Compound & System & Theory & Remark & BE(Ta 4f7/2) relative to the Fermi edge with single-line experimental calibration [eV] & Ta 4f7/2 binding energy shift relative to the substrate peak [eV] \\
\hline
pristine tantalum (110) substrate & surface Ta atom (bonded to 10 Ta, and to Br of the adsorbate; level with the adsorbate-free surface's top heavy atom; one of 3 alike) beside reacted HBr (split into Br (on Ta) and H (on Ta)), θ = 0.81 nm⁻² & RPBE ΔSCF on r²SCAN+rVV10 geometries & other products may be lower & 22.01 & 0.45 \\